otherwise H-covered Ge(001)-2×1, reaction AsH2* + H* → AsH* + H2(g) (elimination from an adsorbed fragment; the group's H leaves with the other site's H) at the two atoms of one dimer (Ge-AsH2 and Ge-H), 2.56 nm² cell | HSE06-D3(BJ)//r²SCAN+rVV10 (remark: not checked against measurements; the path's product lies well above the lowest) | ΔE‡_rev (adsorbed products) 0.06 eV
hydroxylated monoclinic HfO2(001), with 7.6 bridging OH per nm², etch step *Hf + *OH + HF(g) + NH3(g) → *Hf-F + H2O(g) + NH3(g) (HF turning OH into H2O, with NH3 as the proton's relay), 1.06 nm² cell | RPBE//r²SCAN+rVV10 (remark: not checked against measurements; a barrierless path may exist; a higher saddle may lie on the way; the product is barely a minimum; the saddle covers only a later part of the step; the saddle covers only part of the step) | barrier for the reverse step, starting from the adsorbed products 0.05 eV
regular Si-O bond near the interface of HfO2 on Si(001), 0.1 Å into the Si from interface 2, the lower (001) face of Si against HfO2, total charge 0, reaction: Si-O + H2 → Si-H + H-O | HISS (remark: one path at one site in one model; the products have a lower arrangement; not checked against measurements) | activation energy of the reverse reaction 0.83 eV | reaction energy, ΔE 1.67 eV
V_O defect in the interface region of a-Al2O3 on a-SiO2, 6.1 Å into the amorphous SiO2 from interface 1, total charge 0, reaction: among the atoms of Si-Si + H2O, a step that breaks O-H and forms Si-H | RPBE (remark: one path at one site in one model; a more direct path may be much lower; may include a change elsewhere in the stack; the top is that of the reactants' approach, before the bond breaks; the bond breaks after this top; not checked against measurements) | activation energy of the reverse reaction 2.95 eV
hydroxylated α-cristobalite SiO2(101) (4.9 OH/nm², single silanols), etch step (*O)TiF3 + H2O(g) → *OH + TiF3(OH)(g) (H2O breaking the last Ti-O back bond; once the site has reacted with 2 HF; Ti in place of the reacting Si atom; the site also has a dative bond to *OH), 1.63 nm² cell | HSE06-D3(BJ)//r²SCAN+rVV10 (remark: r2SCAN+rVV10 missed its lab check on barriers; a higher saddle may lie on the way; the saddle covers only a later part of the step; the saddle covers only part of the step) | backward barrier from a reaction intermediate 0.86 eV
RuAl(110) with 4.0 Cl per nm² on its terrace, etch step *RuCl + *Cl → RuCl2(g) (the Ru is an adatom, and takes Cl from the terrace), 1.00 nm² cell | r²SCAN+rVV10 (remark: not checked against measurements; its electronic state is in doubt; r2SCAN+rVV10's magnetism here may be an artefact; the product is barely a minimum) | barrier for the reverse step, starting from the adsorbed products 0.00 eV
Si DB backed by three C atoms near the 4H-SiC(11-20)/SiO2 interface, 0.8 Å into the 4H-SiC from interface 1, total charge 0, reaction: Si-H + H′2 → Si-H′ + HH′ | RPBE (remark: one path at one site in one model; an end point may not be fully relaxed; the path dips below its end; the products have a lower arrangement; the same calculation in HSE06 missed its lab check) | activation energy of the reverse reaction 2.42 eV | reaction energy, ΔE 0.16 eV
otherwise H-passivated Si(001)-(2 × 1) surface, reaction GeCl3* + H* → GeCl2* + HCl(g) (elimination from an adsorbed fragment; the group's Cl leaves with the other site's H) at neighbouring atoms of two dimers in one row (Ge-GeCl3 and Ge-H), 2.36 nm² cell | rev-vdW-DF2//r²SCAN+rVV10 (remark: not checked against measurements; its electronic state is in doubt; the path's product lies well above the lowest) | ΔE‡_rev (adsorbed products → TS) -0.04 eV
near-interface Si dangling bond with three O back-bonds at SiO2/Si-strained Si0.5Ge0.5(001), 3.6 Å into the amorphous SiO2 from interface 2, total charge 0, reaction: Si-H + NH3 → Si-NH2 + H2 | DFT (r2SCAN) (remark: one path at one site in one model; the products have a lower arrangement; not checked against measurements) | activation energy of the reverse reaction 1.67 eV
hydroxylated hexagonal La2O3(0001) at a coverage of 10.0 OH per nm², reaction O-AlMeCl* + H2O → O-AlCl(OH)* + CH4 (co-reactant's ligand exchange; following O-H* + AlMe2Cl → O-AlMeCl* + CH4; the grafted Al is bonded to one O and one OH of the surface), 1.20 nm² cell | rev-vdW-DF2//r²SCAN+rVV10 (remark: r2SCAN+rVV10 missed its lab check on barriers; a higher saddle may lie on the way; the barrier may be largely the molecule's release from another site; the saddle covers only a later part of the step; the saddle covers only part of the step) | ΔE‡_rev (adsorbed products) 1.98 eV
In2O3(111) (bixbyite), fluorinated with 10.1 F atoms per nm², etch step *InF3 + *O + HF(g) + HF(g) → *InF3-F + *O-H + HF(g) (HF splitting its H-F bond over InF3 and O, with a second HF as the proton's relay), at a site with one In that starts bonded to O at 2.09, O at 2.17, O at 2.29, F at 2.11, F at 2.16 and F at 2.24 Å, 1.78 nm² cell | rev-vdW-DF2//r²SCAN+rVV10 (remark: not checked against measurements; a higher saddle may lie on the way; a lower path may exist; a surface atom is also pulled from its site; the saddle covers only a later part of the step; the saddle covers only part of the step; the surface has many forms, and lower ones may exist) | ΔE‡_rev (adsorbed products → TS) 0.37 eV
Si dangling-bond defect of the Si_2O≡Si type near the interface of Al2O3 on Si(001), 0.6 Å into the Si from interface 2, the lower (001) face of Si against Al2O3, total charge 0, reaction: Si-F + H2O → Si-OH + HF | RPBE (remark: one path at one site in one model; an end point may not be fully relaxed; the path dips below its end; not checked against measurements) | activation energy of the reverse reaction 0.47 eV | reaction energy, ΔE 1.36 eV
a Ge dangling bond (backed by two Si and one Ge) near the interface of SiO2 on relaxed Si0.25Ge0.75(001), 0.9 Å into the Si0.25Ge0.75 from interface 1, total charge 0, reaction: Ge• + HF → Ge-F + H | hybrid DFT (HSE06) (remark: one path at one site in one model; the released atom ends up bonded, not free; an end point may not be fully relaxed; the products have a lower arrangement; not checked against measurements) | activation energy of the reverse reaction 0.93 eV | reaction energy, ΔE 0.40 eV
−1.5% in-plane-strained GaN(10-10) with no spectator adsorbates, reaction NH3(g) + CH3* → NH2* + CH4(g) (exchange with a surface group; the molecule's H atom bonds to the surface group's C atom, and the rest of the molecule stays on the surface) at a surface Ga atom, a neighbouring N bears H, 1.28 nm² cell | RPBE//r²SCAN+rVV10 (remark: not checked against measurements; a higher saddle may lie on the way; the barrier may be largely the molecule's release from another site; the saddle covers only a later part of the step; the saddle covers only part of the step) | ΔE‡_rev (adsorbed products) 0.72 eV
bare Al2O3(0001) (α phase), reaction AlMe2* → AlMe* + Me* (further dissociation; following AlMe3 → AlMe2* + Me*; the grafted Al is bonded to three O of the surface), 1.37 nm² cell | HSE06-D3(BJ)//r²SCAN+rVV10 (remark: not checked against measurements; other bonds change too) | reverse reaction barrier 0.44 eV
a Si dangling bond (backed by three Si) near the interface of SiO2 on Si0.75Ge0.25(001) strained to Si, 0.8 Å into the Si0.75Ge0.25 from interface 2, total charge +1, reaction: Si-H → H in one of that atom's back bonds | DFT (r2SCAN) (remark: one path at one site in one model; the products have a lower arrangement; the same calculation in HSE06 missed its lab check) | activation energy of the reverse reaction 0.24 eV
vacant O site near the amorphous Al2O3/monolayer MoS2 interface, 2.1 Å into the amorphous Al2O3 from interface 1, total charge +1, reaction: H in the O vacancy → the vacancy + H on a nearby anion | r²SCAN+rVV10 (remark: one path at one site in one model; an end point may not be fully relaxed; may include a change elsewhere in the stack; not checked against measurements) | activation energy of the reverse reaction 1.34 eV
normally bonded Ge-Ge pair close to the interface in GeO2-on-Ge(001) model 2, 0.0 Å into the Ge from interface 1, total charge 0, reaction: Ge-Ge + HF → Ge-F + H-Ge | r²SCAN+rVV10 (remark: one path at one site in one model; may include a change elsewhere in the stack; the products have a lower arrangement; not checked against measurements) | activation energy of the reverse reaction 1.14 eV | reaction energy, ΔE 0.69 eV
amorphous Si3N4 substrate covered with NH2 at 4.3 per nm² and NH at 4.3 per nm², etch step (*N)3Si(NH2) + HCl(g) → (*N)3SiCl + NH3(g) (HCl replacing NH2), at the Si that starts bonded to N at 1.72, N at 1.75, N at 1.77 and N at 1.77 Å, whose 1.72 Å bond breaks, 1.16 nm² cell | HSE06-D3(BJ)//r²SCAN+rVV10 with a CCSD(T) cluster correction (remark: r2SCAN+rVV10 missed its lab check on barriers; a higher saddle may lie on the way; its edge-sharing tetrahedra may be unusually reactive; one patch of a glass that a learned potential made; one site of one small amorphous model; the saddle covers only a later part of the step; the saddle covers only part of the step; the surface is metastable, as it has a lower form) | ΔE‡_rev (adsorbed products → TS) 1.63 eV
intact Zn-O bond near the interface of a-Al2O3 on ZnO(11-20), 0.1 Å into the ZnO from interface 1, total charge 0, reaction: Zn-O + H2 → Zn-H + H-O | r²SCAN+rVV10 (remark: one path at one site in one model; not checked against measurements) | activation energy of the reverse reaction 0.40 eV
As dangling bond with one As, one Ga and one In back-bond near the Al2O3/As-terminated In0.5Ga0.5As(001) interface, 1.4 Å into the In0.5Ga0.5As from interface 2, the lower As-terminated (001) face of In0.5Ga0.5As against Al2O3, total charge 0, reaction: As-H + H′2 → As-H′ + HH′ | r²SCAN+rVV10 (remark: one path at one site in one model; an end point may not be fully relaxed; more than one step, with one saddle converged; not checked against measurements) | activation energy of the reverse reaction 0.76 eV
near-interface O vacancy in the Al-doped HfO2/SiO2/Si(001) gate stack, 0.8 Å into the amorphous SiO2 from interface 2, the first interface of SiO2 with HfO2, total charge 0, reaction: Si-Si + a free H atom → Si• + H-Si, or a bridge of H | r²SCAN+rVV10 (remark: one path at one site in one model; may include a change elsewhere in the stack; not checked against measurements) | activation energy of the reverse reaction 0.91 eV
ScF3(100) at its fivefold site, ligand transfer F* + BBr3 → Br* + BFBr2, which hands Br to a top Sc atom (originally bonded to 5 F), 1.62 nm² cell | r²SCAN+rVV10 (remark: this method missed its lab check on barriers; a higher saddle may lie on the way; a lower path may exist; the saddle covers only a later part of the step; the saddle covers only part of the step) | barrier for the reverse step, starting from the adsorbed products 0.95 eV
hydroxylated anatase TiO2(001) surface with a terminal OH density of 4.7 nm⁻², reaction O-H* + SiH(NMe2)3 → O-SiH(NMe2)2* + HNMe2 (first ligand exchange), 1.28 nm² cell | r²SCAN+rVV10 (remark: this method missed its lab check on barriers; a barrierless path may exist; a higher saddle may lie on the way; a lower path may exist; the saddle covers only a later part of the step; the saddle covers only part of the step) | ΔE‡_rev (adsorbed products) 0.47 eV